DFT results

DD-PBE0 on HSE06 geometries run on elemental silicon-I, chromium–boron complex (Cr_i–B_Si), charge 0, spin 5/2, about C3v symmetry, nucleus: Cr with 1 B at 2.25 Å and 9 Si at 2.47 to 2.79 Å, part of the defect and with the most spin finished: N↑ − N↓ in the atom's Voronoi cell = 3.538 electrons